Computed values

TM predicts that AuAsCO (P21/m) has a me* of 0.69 m_e.
r2SCAN predicts that InAl4P5 (R3m) has a me* of 0.34 m_e.
r2SCAN predicts that SrAl2S4 (I422) has a me* of 0.58 m_e.
WC predicts that K6Au2SeS3 (R3) has a me* of 0.47 m_e.